Calculations on the Ir3Ta/a-ZrO2 interface with r²SCAN (remark: a learned potential made the glass) yield an electrode work function (WF) after interface cleavage of 4.60 eV and a work per unit area to separate the interface without relaxation of 2.77 J/m².
With r²SCAN, we obtain for the (10-10) surface of W9Nb (R-3m) a surface energy of 3.6 J/m².
Calculations on the Pd2Si(0001)/ZnO(0001)A interface with r2SCAN+rVV10 yield a shortest distance across the interface of 1.63 Å and a dipole potential step across the interface of -0.716 eV.
With r2SCAN+rVV10, we obtain for I4/mmm Pt2Si(100) on Pnma CaZrO3(010), fit 4 (remark: this method failed a lab check: work of separation) a work of separation (WoS) of 1.41 J/m².
With a dielectric-dependent hybrid+SOC, we obtain for the interface of LaGa0.25Al0.75O3 with Sr0.5Ba0.5TiO3, pseudomorphic on SrTiO3(001) (remark: this method failed a lab check: barrier for electrons) an Ec(Ba0.5Sr0.5TiO3) - Ec(LaAl0.75Ga0.25O3) of -1.95 eV.
Calculations on the interface of Ga0.0625In0.9375As with AlSb0.625As0.375, pseudomorphic on In0.875Al0.125As(001) with HSE06+SOC yield an Ec(AlAs0.375Sb0.625) - Ec(In0.9375Ga0.0625As) of 1.14 eV, an Ev(In0.9375Ga0.0625As) - Ev(AlAs0.375Sb0.625) of -0.0401 eV, a computed energy gap of Ga0.0625In0.9375As of 0.322 eV and a computed energy gap of AlSb0.625As0.375 of 1.42 eV.
Calculations on Pm-3m BaSnO3(100) on F-43m CuI(100), fit 2 with r2SCAN+rVV10 with HSE06 band edges yield an Ev(BaSnO3) - Ev(CuI) of -1.51 eV and an Ec(BaSnO3) - Ec(CuI) of -1.48 eV.
With r2SCAN+rVV10 with HSE06 band edges, we obtain for the Nb2CS2/ML GaSe contact (remark: this method failed a lab check: a barrier's change between two contacts, against spectra) an n-type SBH of 2.18 eV and a p-type SBH of 0.809 eV.
With r2SCAN+rVV10, we obtain for the hexagonal NbN(10-11)/Pt3Ge2(001) interface a work of separation (WoS) of 3.31 J/m², a shortest distance across the interface of 2.13 Å and a junction contact potential of -1.48 eV.
Calculations on KMgF3(110) deposited on InGaO3(11-20) with r2SCAN+rVV10 with HSE06 band edges yield an Ev(KMgF3) - Ev(InGaO3) of -2.24 eV and an Ec(KMgF3) - Ec(InGaO3) of 4.26 eV.
With r2SCAN+rVV10, we obtain for the BaNbO3(110)/AlF3(11-20) interface (remark: this method failed a lab check: work of separation) a work of separation (WoS) of 1.74 J/m².
With r2SCAN+rVV10 with HSE06 band edges, we obtain for Immm RbO(011) on Immm CsO(010), fit 3 an Ev(RbO) - Ev(CsO) of 0.701 eV and an Ec(RbO) - Ec(CsO) of 0.972 eV.
With r2SCAN+rVV10, we obtain for the BeO(10-10)/CaGa4O7(100) interface a work of separation (WoS) of 1.78 J/m², a shortest distance across the interface of 1.61 Å and a dipole potential step across the interface of 1.26 eV.
Calculations on the MgCu2(100)/NaCl(100) contact with r2SCAN+rVV10 with HSE06 band edges (remark: this method failed a lab check: a barrier's change between two metals on one substrate) yield an n-type SBH of 2.04 eV and a p-type SBH of 4.64 eV.
With r2SCAN+rVV10 with HSE06 band edges, we obtain for La2O2Se(01-11) deposited on SiGe(110) an Ev(La2O2Se) - Ev(SiGe) of -1.75 eV and an Ec(La2O2Se) - Ec(SiGe) of 0.507 eV.
Calculations on Ga2Ir3Lu (P6/mmm) with PBEsol yield a modulus of elasticity in shear of 96 GPa and a Young's modulus E of 248 GPa.
With r²SCAN, we obtain for Cr7Zn2Se3S6 (P-31m) a mass per unit volume of 5.00 g cm⁻³, an energy relative to competing phases of 117 meV/atom, an E_coh of 3.67 eV per atom and a N(EF) of 0.35 per eV per atom.
Calculations on the ZrN(100)/NaF(100) contact with r2SCAN+rVV10 with HSE06 band edges (remark: this method failed a lab check: a barrier's change between two metals on one substrate) yield an n-type SBH of 0.543 eV and a p-type SBH of 8.29 eV.
With r2SCAN+rVV10, we obtain for the La2O3(0001)–Zr(0001) interface an interfacial distance of 1.41 Å.
Calculations on the NiTe2/ML ZrS3 contact with r2SCAN+rVV10 with HSE06 band edges (remark: this method failed a lab check: a barrier's change between two contacts, against spectra) yield an n-type SBH of 0.224 eV and a p-type SBH of 1.80 eV.
Calculations on P42/mnm GeO2(100) on P42/ncm AuBr(001) with r2SCAN+rVV10 with HSE06 band edges yield an Ev(GeO2) - Ev(AuBr) of -3.16 eV and an Ec(GeO2) - Ec(AuBr) of -1.92 eV.
Calculations on the MgAg(110)/CdF2(110) interface, coincidence cell 2 with r2SCAN+rVV10 (remark: this method failed a lab check: work of separation) yield a work of separation (WoS) of 1.77 J/m².
Calculations on P42/mnm TiO2(110) on R-3m CdCN2(01-12) with r2SCAN+rVV10 with HSE06 band edges yield an Ev(TiO2) - Ev(CdCN2) of -1.34 eV and an Ec(TiO2) - Ec(CdCN2) of -1.56 eV.
With r²SCAN, we obtain for LiPaN2 (P2/m) a net magnetic moment μ of 0.0 μB/atom.
With r²SCAN, we obtain for Hf3Zr3Os2 (P4/mmm) a net magnetic moment μ of 0.0 μB/atom.
Calculations on Al0.625Ga0.375N/Al0.75Ga0.25N on In0.0625Ga0.9375N(0001) with HSE06+SOC yield an Ec(Al0.75Ga0.25N) - Ec(Al0.625Ga0.375N) of 0.161 eV, a computed energy gap of Al0.625Ga0.375N of 4.18 eV and a computed energy gap of Al0.75Ga0.25N of 4.41 eV.
Calculations on the WO3(−101)–Rh(001) interface with r2SCAN+rVV10 (remark: this method failed a lab check: a work of adhesion's change between two substrates) yield an interfacial cleavage energy of 0.910 J/m², an interfacial work of adhesion (bounded above by 2γ of the metal) of 0.914 J/m² and an equilibrium wetting angle θeq of 135 deg.
Calculations on the MgGeO3(110)/InGaZnO4(11-20) interface with r2SCAN+rVV10 yield a work of separation (WoS) of 1.05 J/m², a shortest distance across the interface of 1.94 Å and a dipole potential step across the interface of 0.429 eV.
Calculations on WSe2(0001) deposited on CdZnTe2(100) [zincblende (110)] with r2SCAN+rVV10 with HSE06 band edges yield an Ev(WSe2) - Ev(CdZnTe2) of 0.178 eV and an Ec(WSe2) - Ec(CdZnTe2) of 0.0643 eV.
Calculations on CsSc4Zr8N15 (C2/m) with r²SCAN yield a formation energy from the elements of -1.8 eV per atom.
With r2SCAN+rVV10, we obtain for the cubic ZnS(110)/As2Te3(100) interface a work of separation (WoS) of 0.233 J/m², a shortest distance across the interface of 2.79 Å and a dipole potential step across the interface of 0.633 eV.
With HSE06+SOC, we obtain for the interface of Ge0.875Si0.125 with Ge0.3125Si0.6875, pseudomorphic on Si0.75Ge0.25(001) an Ec(Si0.6875Ge0.3125) - Ec(Si0.125Ge0.875) of -0.232 eV, an Ev(Si0.125Ge0.875) - Ev(Si0.6875Ge0.3125) of 0.587 eV, a computed energy gap of Ge0.875Si0.125 of 0.654 eV and a computed energy gap of Ge0.3125Si0.6875 of 1.01 eV.